Calculated properties

Task: estimate the r²SCAN shifted to the HSE06 gap result for Ba$_{2}$H$_{8}$O$_{8}$Pt (Pbca, No. 61).
Answer: refractive index n (λ → ∞) 1.79, ε$_{∞}$ 3.20, real part of the complex refractive index at 589 nm 1.81, optical birefringence (λ → ∞) 0.022, birefringence at a wavelength of 589 nm 0.022 and Abbe number V$_{d}$ 43

Q: What does r²SCAN shifted to the HSE06 gap + spin-orbit coupling give for Te$_{3}$Y$_{2}$ (Fddd, No. 70)?
A: The refractive index n (λ → ∞) is 2.88, the ε$_{∞}$ is 8.30, the real part of the complex refractive index at 589 nm is 3.83, the optical birefringence (λ → ∞) is 0.009, the birefringence at a wavelength of 589 nm is 0.021 and the photon energy at which the direct absorption coefficient reaches 1 μm⁻¹ is 1.91 eV.

Q: What does r²SCAN+rVV10 shifted to the HSE06 gap give for Cs$_{3}$MoSe$_{3}$ (C2/m, No. 12)?
A: The refractive index n (λ → ∞) is 2.22, the ε$_{∞}$ is 4.95, the real part of the complex refractive index at 589 nm is 2.07, the optical birefringence (λ → ∞) is 0.117, the birefringence at a wavelength of 589 nm is 0.642 and the photon energy at which the direct absorption coefficient reaches 1 μm⁻¹ is 1.81 eV.

Q: What does r²SCAN shifted to the HSE06 gap give for AlF$_{4}$In (C2/c, No. 15)?
A: The refractive index n (λ → ∞) is 1.83, the ε$_{∞}$ is 3.33, the real part of the complex refractive index at 589 nm is 1.91, the optical birefringence (λ → ∞) is 0.229, the birefringence at a wavelength of 589 nm is 0.323 and the Abbe number V$_{d}$ is 12.

Q: What does r²SCAN+rVV10 shifted to the HSE06 gap give for Br$_{2}$Cl$_{4}$K$_{2}$Pd (I4/mmm, No. 139)?
A: The refractive index n (λ → ∞) is 2.18, the ε$_{∞}$ is 4.76, the real part of the complex refractive index at 589 nm is 2.56, the optical birefringence (λ → ∞) is 0.197, the birefringence at a wavelength of 589 nm is 0.430 and the photon energy at which the direct absorption coefficient reaches 1 μm⁻¹ is 2.29 eV.

Task: estimate the r²SCAN shifted to the HSE06 gap result for CsF$_{3}$Sn (Pnma, No. 62).
Answer: refractive index n (λ → ∞) 1.66, ε$_{∞}$ 2.77, real part of the complex refractive index at 589 nm 1.70, optical birefringence (λ → ∞) 0.065, birefringence at a wavelength of 589 nm 0.081 and Abbe number V$_{d}$ 25

Q: What does r²SCAN shifted to the HSE06 gap give for Ag$_{2}$BF$_{6}$Li (P1, No. 1)?
A: The refractive index n (λ → ∞) is 1.56, the ε$_{∞}$ is 2.43, the real part of the complex refractive index at 589 nm is 1.58, the optical birefringence (λ → ∞) is 0.050, the birefringence at a wavelength of 589 nm is 0.058 and the Abbe number V$_{d}$ is 41.

Q: What does r²SCAN+rVV10 shifted to the HSE06 gap give for spinel CdSc$_{2}$Se$_{4}$?
A: The refractive index n (λ → ∞) is 2.69, the ε$_{∞}$ is 7.24, the real part of the complex refractive index at 589 nm is 2.97, the photon energy at which the direct absorption coefficient reaches 1 μm⁻¹ is 1.47 eV, the theoretical energy difference ΔE (absorption onset minus band gap) is 0.12 eV and the photon energy at which the direct absorption coefficient reaches 10 μm⁻¹ is 2.95 eV.

Q: What does r²SCAN+U shifted to the HSE06 gap give for O$_{8}$S$_{2}$TlV (P-3, No. 147)?
A: The refractive index n (λ → ∞) is 1.74, the ε$_{∞}$ is 3.03, the real part of the complex refractive index at 589 nm is 1.77, the optical birefringence (λ → ∞) is 0.001, the birefringence at a wavelength of 589 nm is 0.001 and the Abbe number V$_{d}$ is 38.

Q: What does r²SCAN+rVV10 shifted to the HSE06 gap give for NaO$_{4}$PbV (P2$_{1}$/m, No. 11)?
A: The refractive index n (λ → ∞) is 2.03, the ε$_{∞}$ is 4.13, the real part of the complex refractive index at 589 nm is 2.09, the optical birefringence (λ → ∞) is 0.085, the birefringence at a wavelength of 589 nm is 0.097 and the Abbe number V$_{d}$ is 24.

Q: What does r²SCAN+rVV10 shifted to the HSE06 gap give for K2NaPaSe4 (P2/m)?
A: The refractive index n (λ → ∞) is 2.25, the ε$_{∞}$ is 5.05, the real part of the complex refractive index at 589 nm is 2.44, the optical birefringence (λ → ∞) is 0.245, the birefringence at a wavelength of 589 nm is 0.331 and the photon energy at which the direct absorption coefficient reaches 1 μm⁻¹ is 2.58 eV.

Q: What does r²SCAN+rVV10 shifted to the HSE06 gap give for Br$_{2}$ClPbTl (Cmcm, No. 63)?
A: The refractive index n (λ → ∞) is 2.19, the ε$_{∞}$ is 4.81, the real part of the complex refractive index at 589 nm is 2.30, the optical birefringence (λ → ∞) is 0.115, the birefringence at a wavelength of 589 nm is 0.143 and the Abbe number V$_{d}$ is 15.

Task: estimate the r²SCAN shifted to the HSE06 gap result for B$_{2}$H$_{4}$O$_{6}$Sr (C2/c, No. 15).
Answer: refractive index n (λ → ∞) 1.58, ε$_{∞}$ 2.50, real part of the complex refractive index at 589 nm 1.59, optical birefringence (λ → ∞) 0.013, birefringence at a wavelength of 589 nm 0.013 and Abbe number V$_{d}$ 87

Q: What does r²SCAN+rVV10 shifted to the HSE06 gap give for solid ethanol (C$_{2}$H$_{6}$O) (Pc, No. 7)?
A: The refractive index n (λ → ∞) is 1.51, the ε$_{∞}$ is 2.27, the real part of the complex refractive index at 589 nm is 1.52, the optical birefringence (λ → ∞) is 0.016, the birefringence at a wavelength of 589 nm is 0.016 and the Abbe number V$_{d}$ is 78.

Task: estimate the r²SCAN+U shifted to the HSE06 gap result for NiO$_{16}$P$_{4}$Sn$_{3}$ (Pm, No. 6).
Answer: refractive index n (λ → ∞) 1.81, ε$_{∞}$ 3.29, real part of the complex refractive index at 589 nm 1.87, optical birefringence (λ → ∞) 0.016, birefringence at a wavelength of 589 nm 0.035 and photon energy at which the direct absorption coefficient reaches 1 μm⁻¹ 2.85 eV

Task: estimate the r²SCAN shifted to the HSE06 gap result for KMn$_{5}$S$_{8}$ (P-1, No. 2).
Answer: refractive index n (λ → ∞) 3.43, ε$_{∞}$ 11.8, real part of the complex refractive index at 589 nm 2.64, optical birefringence (λ → ∞) 0.266, birefringence at a wavelength of 589 nm 1.146 and photon energy at which the direct absorption coefficient reaches 1 μm⁻¹ 1.16 eV

Task: estimate the r²SCAN+U shifted to the HSE06 gap result for CoCuF$_{6}$Ga (P-31c, No. 163).
Answer: refractive index n (λ → ∞) 1.59, ε$_{∞}$ 2.52, real part of the complex refractive index at 589 nm 1.65, optical birefringence (λ → ∞) 0.021, birefringence at a wavelength of 589 nm 0.020 and photon energy at which the direct absorption coefficient reaches 1 μm⁻¹ 2.43 eV

Task: estimate the r²SCAN+rVV10 shifted to the HSE06 gap result for PaS$_{6}$Sb$_{2}$Tl$_{2}$ (C2/m, No. 12).
Answer: refractive index n (λ → ∞) 2.85, ε$_{∞}$ 8.12, real part of the complex refractive index at 589 nm 3.03, optical birefringence (λ → ∞) 0.204, birefringence at a wavelength of 589 nm 0.184 and photon energy at which the direct absorption coefficient reaches 1 μm⁻¹ 1.87 eV

Task: estimate the r²SCAN shifted to the HSE06 gap result for Cl$_{2}$F$_{6}$Rb$_{3}$Ta (C2/m, No. 12).
Answer: refractive index n (λ → ∞) 1.47, ε$_{∞}$ 2.15, real part of the complex refractive index at 589 nm 1.48, optical birefringence (λ → ∞) 0.008, birefringence at a wavelength of 589 nm 0.009 and Abbe number V$_{d}$ 57

Task: estimate the r²SCAN+rVV10 shifted to the HSE06 gap result for C$_{12}$H$_{12}$F$_{12}$ (P-1, No. 2).
Answer: refractive index n (λ → ∞) 1.50, ε$_{∞}$ 2.24, real part of the complex refractive index at 589 nm 1.50, optical birefringence (λ → ∞) 0.020, birefringence at a wavelength of 589 nm 0.020 and Abbe number V$_{d}$ 92

Task: estimate the r²SCAN+rVV10 shifted to the HSE06 gap result for I$_{2}$PaTe (Cm, No. 8).
Answer: refractive index n (λ → ∞) 3.45, ε$_{∞}$ 11.9, real part of the complex refractive index at 589 nm 2.58, optical birefringence (λ → ∞) 1.756, birefringence at a wavelength of 589 nm 0.166 and photon energy at which the direct absorption coefficient reaches 1 μm⁻¹ 0.53 eV

Task: estimate the r²SCAN+U shifted to the HSE06 gap result for Ca2Co2O5 (P2/c).
Answer: refractive index n (λ → ∞) 2.17, ε$_{∞}$ 4.72, real part of the complex refractive index at 589 nm 2.33, optical birefringence (λ → ∞) 0.039, birefringence at a wavelength of 589 nm 0.007 and photon energy at which the direct absorption coefficient reaches 1 μm⁻¹ 2.48 eV

Q: What does r²SCAN+rVV10 shifted to the HSE06 gap give for S$_{5}$Sn$_{2}$Tl$_{2}$ (C2/c, No. 15)?
A: The refractive index n (λ → ∞) is 2.69, the ε$_{∞}$ is 7.25, the real part of the complex refractive index at 589 nm is 2.97, the optical birefringence (λ → ∞) is 0.188, the birefringence at a wavelength of 589 nm is 0.299 and the photon energy at which the direct absorption coefficient reaches 1 μm⁻¹ is 2.45 eV.

Task: estimate the r²SCAN+U shifted to the HSE06 gap result for CoF$_{5}$Mg (Immm, No. 71).
Answer: refractive index n (λ → ∞) 1.51, ε$_{∞}$ 2.28, real part of the complex refractive index at 589 nm 1.53, optical birefringence (λ → ∞) 0.039, birefringence at a wavelength of 589 nm 0.044 and Abbe number V$_{d}$ 30

Task: estimate the r²SCAN shifted to the HSE06 gap result for Al$_{2}$B$_{28}$Sr (P1, No. 1).
Answer: refractive index n (λ → ∞) 2.97, ε$_{∞}$ 8.83, real part of the complex refractive index at 589 nm 3.17, optical birefringence (λ → ∞) 0.079, birefringence at a wavelength of 589 nm 0.066 and photon energy at which the direct absorption coefficient reaches 1 μm⁻¹ 1.81 eV

Q: What does r²SCAN+rVV10 shifted to the HSE06 gap give for BiCaMg$_{2}$P (P3m1, No. 156)?
A: The refractive index n (λ → ∞) is 3.04, the ε$_{∞}$ is 9.22, the real part of the complex refractive index at 589 nm is 3.82, the optical birefringence (λ → ∞) is 0.089, the birefringence at a wavelength of 589 nm is 0.155 and the photon energy at which the direct absorption coefficient reaches 1 μm⁻¹ is 1.82 eV.

Q: What does r²SCAN shifted to the HSE06 gap give for BiLuO$_{3}$ (Pnma, No. 62)?
A: The refractive index n (λ → ∞) is 2.28, the ε$_{∞}$ is 5.20, the real part of the complex refractive index at 589 nm is 2.36, the optical birefringence (λ → ∞) is 0.064, the birefringence at a wavelength of 589 nm is 0.069 and the Abbe number V$_{d}$ is 22.

Task: estimate the r²SCAN+rVV10 shifted to the HSE06 gap result for RbSeTe (C2, No. 5).
Answer: refractive index n (λ → ∞) 2.61, ε$_{∞}$ 6.80, real part of the complex refractive index at 589 nm 3.14, optical birefringence (λ → ∞) 0.431, birefringence at a wavelength of 589 nm 0.998 and photon energy at which the direct absorption coefficient reaches 1 μm⁻¹ 1.30 eV

Task: estimate the r²SCAN+rVV10 shifted to the HSE06 gap result for AgGa$_{4}$InTe$_{8}$ (C2, No. 5).
Answer: refractive index n (λ → ∞) 3.07, ε$_{∞}$ 9.42, real part of the complex refractive index at 589 nm 3.81, optical birefringence (λ → ∞) 0.039, birefringence at a wavelength of 589 nm 0.110 and photon energy at which the direct absorption coefficient reaches 1 μm⁻¹ 1.65 eV

Task: estimate the r²SCAN shifted to the HSE06 gap result for half-Heusler TiCoSb (F-43m).
Answer: refractive index n (λ → ∞) 4.07, ε$_{∞}$ 16.6, real part of the complex refractive index at 589 nm 5.42, photon energy at which the direct absorption coefficient reaches 1 μm⁻¹ 2.40 eV, theoretical energy difference ΔE (absorption onset minus band gap) 0.99 eV and photon energy at which the direct absorption coefficient reaches 10 μm⁻¹ 2.40 eV

Q: What does r²SCAN+rVV10 shifted to the HSE06 gap give for Ag$_{2}$Cl$_{6}$Hf (P-31m, No. 162)?
A: The refractive index n (λ → ∞) is 1.90, the ε$_{∞}$ is 3.60, the real part of the complex refractive index at 589 nm is 1.94, the optical birefringence (λ → ∞) is 0.057, the birefringence at a wavelength of 589 nm is 0.066 and the Abbe number V$_{d}$ is 28.

Task: estimate the r²SCAN shifted to the HSE06 gap + spin-orbit coupling result for Rb4PbP2Se8 (Ibam).
Answer: refractive index n (λ → ∞) 2.35, ε$_{∞}$ 5.50, real part of the complex refractive index at 589 nm 2.56, optical birefringence (λ → ∞) 0.100, birefringence at a wavelength of 589 nm 0.173 and photon energy at which the direct absorption coefficient reaches 1 μm⁻¹ 2.49 eV